Calculated properties

Within HSE06 ΔSCF on r2SCAN geometries, an O atom (of a hydroxyl; neighbours Zn at 1.94 Å (which has 5 O), In at 2.13 Å (4 O); H at 0.977 Å; 0.98 Å from the defect) at interstitial H (charge -1; as a hydroxyl; nearest metals Zn at 2.3 Å, Zn at 2.4 Å, Ga at 2.6 Å, In at 2.6 Å and In at 3.0 Å) in amorphous oxide with a metal composition of In:Ga:Zn = 1:3:2 (remark: a learned potential made the glass; metals trap two of the electrons, and in HSE06 such forms are almost never as stable as charge +1; without the cell's charged background, about 0.2 eV higher per unit of positive charge) is found to have a core-level O 1s binding-energy shift (relative to its element's mean in the defect-free film) of 0.22 eV.

Within ωB97M-V/C-PCM//B3LYP-D4, the aqueous cleavage of the Ga-As bond of Ga(OH)2(H2O)-AsH2 (a cluster model of GaAs) by H3PO4 (3 further explicit waters, etchant at 1 mol/L, a path on which the metal first binds the new group) (remark: this method missed its lab check; includes the metal's uptake of water; the metal may hold too few waters) is found to have a Gibbs energy of the product complex relative to the separated reactants (25 °C) of -8.9 kJ/mol.

The Ga–C complex (GaAs–CAs) in gallium(III) arsenide (charge +1, Cs symmetry, local vibrational mode: the 3rd highest of 3, mainly a stretch of Ga-C) was studied in HSE06 at r2SCAN's lattice (remark: the structure may be metastable in r2SCAN; the ground state's spin is unsure), where its harmonic wavenumber (64-site cell, one k-point) equals 582 cm-1.

Within rev-vdW-DF2, a supported Zn cluster (5 atoms) on clean TiO2(110) in the rutile structure (lowest form found, unreacted with the surface) (remark: the same calculation in r2SCAN+rVV10 missed its lab check; depends on the slab's thickness; the flat form isn't level) is found to have a binding energy per atom against isolated adatoms (positive if bound) of 0.35 eV, an energy to detach one atom as an isolated adatom of 0.18 eV, an energy per atom relative to the bulk metal of 0.46 eV, a binding energy per atom against free atoms (positive if bound) of 0.64 eV and an energy to split into adsorbed clusters of 3 and 2 atoms of 0.14 eV.

Selenium on the tantalum sublattice at the γus configuration for (110) slip by 1/2[1-11] in cubic tantalum metal [No. 229] was studied in RPBE on r2SCAN geometries (remark: not checked against measurements), where its segregation energy (on the site nearest the fault plane, negative if bound) equals -0.543 eV.

The vacancy–Mg complex (VB–MgB) in c-boron nitride (charge -1, spin 1/2, about C1 symmetry, nucleus: N with 3 B at 1.51 to 1.53 Å, with the most spin) was studied in DFT-HSE06 (remark: the ground state is unsure), where its isotropic ¹⁴N hyperfine coupling a equals 45.2 MHz, its axial ¹⁴N hyperfine coupling b (A∥ = a + 2b) equals 32.6 MHz, its quadrupole coupling eQVzz/h of ¹⁴N equals 2.25 MHz, its field-gradient asymmetry η equals 0.06, its net spin on the atom (in its Voronoi cell) equals 0.609 electrons and its net s spin on the atom (in its PAW sphere) equals 0.024 electrons.

bond scission SiH3CH3* → SiH2CH3* + H* on Ni/Si-terminated NiSi(111) bearing 1.9 coadsorbed dimethylaminopropoxide (dmap) per nm² (1.54 nm² cell, dmap: 1-dimethylamino-2-propoxide) was studied in r2SCAN+rVV10//rev-vdW-DF2 (remark: the same calculation in rev-vdW-DF2 missed its lab check on clean surfaces' barriers; the layer rearranges into a lower form than its reference; the layer has a lower arrangement that the search missed; the saddle has no imaginary mode on a rigid slab; the barrier may be too low, as DFT didn't follow the whole path; the top lies below the separated reactants or products), where its reverse activation barrier from the separately adsorbed products equals 1.32 eV.

the gas-phase dissociation Mg(tBu)2 → Mg(tBu) + tBu was studied in r2SCAN-D4//ωB97X-D3(BJ) (remark: not checked against measurements), where its bond dissociation energy at 0 K equals 1.57 eV.

Within r2SCAN ΔSCF on r2SCAN+rVV10 geometries, a surface N atom (bonded to 5 Ta, and to Mo of the adsorbate; 0.6 Å below the adsorbate-free surface's top heavy atom) beside intact adsorbed MoCl5 on clean, distorted cubic TaN(100) surface (coverage 0.65 per nm²) (remark: its lab check passed, but had no case like this; the thin slab distorts; the surface is metastable, as it has a lower form; may be in another magnetic state; the slab is probably too thin, so it may be 0.4 eV off) is found to have a core-level N 1s binding energy (from the Fermi level, calibrated to one measured line) of 397.94 eV, a core-level N 1s binding-energy shift (relative to the substrate's own line) of -0.48 eV, an initial-state part of the N 1s shift (relative to the substrate's own line) of -0.50 eV and a final-state (screening) part of the N 1s shift (relative to the substrate's own line) of 0.02 eV.

An O atom (bonded to 3 Ga at 1.84 to 1.95 Å) in amorphous Ga-Zn oxide (Ga:Zn = 1:2) (defect-free, quenched sample 6) was studied in HSE06 on r2SCAN geometries (remark: such values missed their lab check; a learned potential made the glass), where its quadrupole coupling C_Q of ¹⁷O equals 6.01 MHz.

Ta incorporated on the Hf sublattice (TaHf) in HZO [No. 7] (net spin 2 μB at charge -1 and 1 μB at charge -2) was studied in DFT-r2SCAN (remark: one charge is never the lowest (negative U); the host also self-traps holes; from an extrapolated curve; such barriers missed their lab check, and real ones can be far lower), where its Marcus capture barrier (hole capture at charge -2) equals 1.54 eV.

An O atom (bonded to 1 In and 2 Ga; 3.45 Å from the defect) at an O vacancy (charge 0; the missing O was bonded to 3 In; nearest metals In at 1.4 Å, In at 2.1 Å, In at 2.2 Å, Ga at 3.1 Å and Zn at 3.3 Å) in amorphous In-Ga-Zn oxide (In:Ga:Zn = 2:3:1) was studied in LAK on r2SCAN geometries (remark: such values missed their lab check; a learned potential made the glass), where its quadrupole coupling C_Q of ¹⁷O equals 3.95 MHz.

CHCCCH adsorbed on RuAl(110) exposing both Al and Ru atoms was studied in rev-vdW-DF2 (remark: this method missed its lab check), where its adsorption energy (negative if bound) equals -4.14 eV and its formation energy (against CH4(g) and H2(g)) equals 4.71 eV.

Within B3LYP-D4/C-PCM, the intermediate in the aqueous oxidation of the Si-C bond of Si(OH)F2-CH3 (a cluster model of a low-k organosilicate) by H2SO5 (3 further explicit waters, etchant at 1 mol/L, its parts already together, multistep oxidation; at this point: adduct) is found to have a Si-C distance (bond to the leaving group) of 1.857 Å.

Within PBEsol ΔSCF on HSE06 geometries, an O atom (bonded to 1 S at 1.64 Å and 2 Hf at 2.10 to 2.29 Å; bonded to the added S; 1.7 Å into the amorphous HfO2 from the interface) at an O vacancy with added S (charge +2; 2.6 Å into the amorphous HfO2 from the interface) in a stack of amorphous HfO2 on an amorphous In2O3 substrate (remark: atoms' shifts narrowly missed their lab check; one small model of the interface; includes a wider rearrangement of the stack; includes this model's interface dipole) is found to have a core-level O 1s binding-energy shift (relative to the mean line inside the amorphous In2O3 without the defect) of 1.89 eV, an initial-state part of the O 1s shift (relative to the mean line inside the amorphous In2O3 without the defect) of 1.34 eV and a final-state (screening) part of the O 1s shift (relative to the mean line inside the amorphous In2O3 without the defect) of 0.55 eV.

A Ga atom (bonded to 4 O; 2.38 Å from the defect) at interstitial H (charge -1; as a hydroxyl; nearest metals Ga at 2.4 Å, Ga at 2.4 Å, In at 3.0 Å, In at 3.0 Å and Zn at 3.3 Å) in amorphous oxide with a metal composition of In:Ga:Zn = 3:1:1 was studied in HSE06 on r2SCAN geometries (remark: such values missed their lab check; a learned potential made the glass; metals trap two of the electrons, and in HSE06 such forms are almost never as stable as charge +1; includes a lasting rearrangement of the glass), where its quadrupole coupling C_Q of ⁷¹Ga equals -21.4 MHz.

Within binary-encounter-Bethe (BEB) theory on G0W0 levels//ωB97X-D3(BJ), gaseous Si(NMe2)3(NEtMe) (name: tris(dimethylamino)(ethylmethylamino)silane) (remark: not checked against measurements) is found to have an electron-impact ionization rate coefficient (Maxwellian electrons, kT = 2 eV) of 1.5e-15 m³/s, an electron-impact ionization rate coefficient (Maxwellian electrons, kT = 3 eV) of 9.9e-15 m³/s, an electron-impact ionization rate coefficient (Maxwellian electrons, kT = 5 eV) of 5.8e-14 m³/s and an electron-impact ionization rate coefficient (Maxwellian electrons, kT = 10 eV) of 2.9e-13 m³/s.

Within r2SCAN+rVV10, the etch step (*Si)SiI3 → *SiI + SiI2(g) (SiI2 leaving; once the site has reacted with 2 HI) on Si(100)(2×1) with two H atoms per dimer (one on each Si) (1.18 nm² cell) (remark: not checked against measurements; may include the relief of strain in an etched pit) is found to have a reaction energy (to the adsorbed products, before desorption) of 0.87 eV.

A B interstitial defect (B_i) in tetragonal niobium trialuminide [No. 139] (under 1 bar each of B2H6 and H2, if no compound forms) was studied in DFT-r2SCAN (remark: not checked against measurements), where its log10 of the solubility in B atoms per host atom (100 °C) equals -16.9, its log10 of the solubility in B atoms per host atom (400 °C) equals -7.3 and its log10 of the solubility in B atoms per host atom (800 °C) equals -2.7.

The band of the N-H stretch of weakly hydrogen-bonded NH bonded to two Si (one mode per cell) at the reacting site after the step O-H* + SiMe3(NMe2) → O-SiMe3* + HNMe2 on β-Si3N4(0001) with 6.0 OH and 6.0 NH per nm² (1.5 nm² cell) was studied in rev-vdW-DF2 (remark: the product may have lower forms), where its mean length of the stretching bonds equals 1.022 Å.

Within r2SCAN ΔSCF, a Zn atom (neighbours O at 2.01, 2.07 and 2.21 Å; H at 1.63 and 1.79 Å; nearest metal Ga at 2.95 Å; 1.63 Å from the defect) at an O vacancy holding two H (charge 0; as two H on metals; the missing O was bonded to 2 Ga and 2 Zn; nearest metals Zn at 1.7 Å, Ga at 2.0 Å, Ga at 2.2 Å, Zn at 2.4 Å and Zn at 3.5 Å) in amorphous Ga-Zn oxide (Ga:Zn = 2:1) (remark: not checked against measurements; a learned potential made the glass) is found to have a core-level Zn 2p binding-energy shift (relative to its element's mean in the defect-free film) of 0.18 eV.

an excess sulfur atom in a-Ti35Al15N50 (mean over cells) was studied in DFT-r2SCAN (remark: not checked against measurements; a site's energy may be too low, if the glass itself settled; the glass itself settled at a saddle, which makes this unsure; a most stable site has a host atom moved to another place, and a lower one may have been missed; an unconverged hop may be higher; the glass itself settled at a site, which makes this unsure; one hop may have a higher saddle; a learned potential made the glass), where its zero-point correction to the activation energy of diffusion equals -0.01 eV.

Co on Ga's site in InGaZnO4 [P2/m] (Ga and Zn ordered in rows, charge -1, spin 3/2, about Cs symmetry, nucleus: Zn with 4 O at 1.94 to 2.01 Å, 3.31 Å from the atom with the most spin, mean of 2 alike) was studied in r2SCAN on HSE06 geometries (remark: the isotropic part lacks core polarization), where its isotropic ⁶⁷Zn hyperfine coupling a equals 1.09 MHz and its axial ⁶⁷Zn hyperfine coupling b (A∥ = a + 2b) equals 0.16 MHz.

Within r2SCAN+rVV10, a 6-layer stack of WSe2 in AbA BcB CaC AbA CaC BcB stacking (sites lettered from the bottom, anions in capitals) (remark: not checked against measurements) is found to have a share of the valence band maximum on layer 6 from the bottom of 3 %, a conduction band minimum relative to the vacuum above (at 0.56 of the way from Γ to K) of -3.787 eV, a share of the conduction band minimum on layer 1 from the bottom of 19 %, a share of the conduction band minimum on layer 2 from the bottom of 32 %, a share of the conduction band minimum on layer 3 from the bottom of 24 % and a share of the conduction band minimum on layer 4 from the bottom of 13 %.

The reaction GaCH3* → Ga* + CH3* (decomposition of an adsorbed fragment; the group's CH3 moves to a surface Ge atom that is three or more bonds from its site) bridging neighbouring atoms of two dimers in one row (Ge and Ge) on clean Ge(001)-(2×1) apart from the reaction site (2.56 nm² cell) was studied in transition-state theory on r2SCAN+rVV10 (remark: this method missed its lab check on barriers), where its log10 of the rate constant of crossing the barrier in s⁻¹ (300 °C) equals 6.1, its log10 of the rate constant of crossing the barrier in s⁻¹ (400 °C) equals 7.1 and its log10 of the rate constant of crossing the barrier in s⁻¹ (500 °C) equals 7.8.

Within DD-r2SCAN, an O self-interstitial (O_i) in orthorhombic hafnium dioxide [No. 29] (net spin 1 μB at charge +1 and 0 μB at charge 0) (remark: one charge is never the lowest (negative U)) is found to have a mass-weighted displacement ΔQ between the charge states (+1/0) of 3.16 amu^½ Å and a largest displacement of an atom between the charge states (+1/0) of 0.22 Å.

A Ge vacancy defect (VGe) in rutile germanium oxide [No. 136] (net spin 2 μB at charge -2 and 1 μB at charge -3) was studied in DD-r2SCAN, where its transition level above valence band (-2/-3) equals 2.53 eV and its transition level below conduction band (-2/-3) equals 2.47 eV.

tetragonal tungsten disilicide [No. 139] (0.2 at.% excess W) was studied in RPBE + transition-state theory with r2SCAN vibrations (remark: the same calculation in r2SCAN missed its lab check on diffusion in compounds; may not be converged with the cell's size; a lower path may exist), where its Arrhenius activation energy at 300 °C of the net-transport (not tracer) diffusivity of Si (in the basal plane) equals 1.14 eV, its log10 of the net-transport (not tracer) diffusivity of Si in cm²/s at 100 °C (in the basal plane) equals -18.0, its log10 of the net-transport (not tracer) diffusivity of Si in cm²/s at 300 °C (in the basal plane) equals -12.6 and its log10 of the net-transport (not tracer) diffusivity of Si in cm²/s at 400 °C (in the basal plane) equals -11.1.

Within LAK on r2SCAN geometries, 4H-SiC (P63mc) with V on 2.78% of the Si sites (1.3×10²¹ cm⁻³) (periodic array of neutral dopants, site beside 4 C (quasi-cubic), at the undoped r2SCAN lattice, site symmetry m, no spin-orbit coupling) (remark: not checked against measurements; another form is close in energy, and other methods may prefer it; the conduction band edge is ill-defined) is found to have a shift on doping of the lowest level into which the conduction band edge splits (majority spin) of -0.409 eV, a spectral weight of the lowest level into which the conduction band edge splits (majority spin) of 19 %, a shift on doping of the second-lowest level into which the conduction band edge splits (majority spin) of -0.005 eV and a spectral weight of the second-lowest level into which the conduction band edge splits (majority spin) of 64 %.

Within LAK with a full core hole on r2SCAN geometries, an O atom (neighbours Ga at 1.91 Å (which has 4 O), In at 2.15 Å (6 O), In at 2.18 Å (6 O), In at 2.41 Å (6 O)) in amorphous oxide with a metal composition of In:Ga:Zn = 1:4:1 (defect-free, quenched sample 4, 1 eV broadening, energy scale calibrated to ZnO's measured peak) (remark: such values missed their lab check; a learned potential made the glass) is found to have an onset of the O K-edge absorption (where the cross-section reaches 0.25 Mb) of 532.25 eV, a centroid of the O K-edge absorption (over 528 to 548 eV) of 538.33 eV, a peak energy of the O K-edge absorption (1st of 2 peaks) of 533.7 eV and a peak energy of the O K-edge absorption (2nd of 2 peaks) of 538.5 eV.

the reaction SiH3N(CH3)2* → N(CH3)2* + SiH3* on Si-terminated PtSi(011) (axes b < a < c) precovered with 3.8 CH2CHCH2 per nm² (1.58 nm² cell) was studied in harmonic transition-state theory on optB88-vdW//rev-vdW-DF2 (remark: the same calculation in rev-vdW-DF2 missed its lab check on clean surfaces' barriers; may be too fast, as any rise to the separated fragments isn't counted), where its log10 of the forward rate constant in s⁻¹ (200 °C) equals 6.1, its log10 of the forward rate constant in s⁻¹ (300 °C) equals 6.7 and its log10 of the forward rate constant in s⁻¹ (400 °C) equals 7.2.

Within PBE0-D3(BJ) on r2SCAN+rVV10 geometries, one Xe atom in GeS2 in non-crystalline form (at one cell's bottleneck, centred 2.39 Å from the nearest atom of the undisturbed glass, closest contact Xe to S 3.21 Å) (remark: not checked against measurements; a learned potential made the glass; the top is approximate, as no saddle converged) is found to have a barrier to permeation (highest point of the easiest path through the glass, relative to the free gas) of 0.68 eV and a barrier to diffusion (highest point of the easiest path through the glass, relative to the lowest site) of 1.15 eV.